Computed values

Crystal & Symmetry & Method & CBM effective mass [m_e] \\
\hline
CoH6Y & R-3m, #166 & WC & 0.69 \\
B2Ga2P5Sb & Cm, #8 & hybrid DFT (HSE06) & 0.37 \\
AuNO3 & R-3c, #167 & optB88-vdW & 0.80 \\
AlAuS2 & I-42d, #122 & hybrid DFT (HSE06) & 0.20 \\